[ωB97X-D3(BJ)] metathesis reaction HfF₄ + SiH(CH₃)₃ → HfHF₃ + SiF(CH₃)₃ in the gas phase: Hf–H internuclear separation for the new bond in the first-listed product = 1.85 Å, Hf–H Mayer bond order in the first product (new bond) = 0.97, Hirshfeld charge of Hf in the first product = 0.96 e, Si-F distance (new bond, second product) = 1.62 Å, Mayer bond order of the new Si-F bond in the second product = 1.07, Hirshfeld charge on Si in the second product = 0.45 e
[ωB97X-D3(BJ)] the gas-phase ligand exchange Hf(N(CH3)2)3Cp + AlH3 → HfH(N(CH3)2)2Cp + AlH2(N(CH3)2): Hf–H internuclear separation for the new bond in the first-listed product = 1.88 Å, Hf–H Mayer bond order in the first product (new bond) = 0.98, Hirshfeld charge of Hf in the first product = 0.54 e, Al-N distance (new bond, second product) = 1.77 Å, Mayer bond order of the new Al-N bond in the second product = 1.20, Hirshfeld charge on Al in the second product = 0.49 e